With PW91, we obtain for beta-lithium aluminide (Fd-3m) (under uniaxial strain of +3% in the [111] direction, other dimensions fixed) (remark: doubtful) a basal-plane Drude plasma energy ħω_p of 2.762 eV.